Calculated properties

HfVTi2O8 in Cmm2 by MS2 -> maximum local spin moment 0.959 μB
MnNb$_2$O$_6$ in P4$_2$/mnm by HSE -> maximum local spin moment 4.485 μB
CrSi in P6$_3$/mmc, AFM, alternating (11$\bar{2}$0) planes by HSE -> maximum local spin moment 2.442 μB
PbFe2SnO6 in R3 by GGA-PBEsol -> maximum local spin moment 3.678 μB
Rb4FeGe2O7 in P-1 by r²SCAN -> maximum local spin moment 3.640 μB
HfCu$_3$O$_4$ in P2/m, pressure: 1.5 GPa by SCAN -> maximum local spin moment 0.642 μB
MnBi2Te4, sheet by GGA-PBEsol -> maximum local spin moment 4.050 μB
VCl$_2$ in C2/m by PBE+D3(BJ) -> maximum local spin moment 2.474 μB